In4Ga4Se5S3, sheet / MACE-MPA-0 (machine-learned potential) / energy of mixing from In8Se5S3 and Ga8Se5S3 as such sheets 11.96 meV/atom